Calculations on InBiBa2S5 in #36 with HSE yield a computed direct gap E_g^dir of 2.76 eV.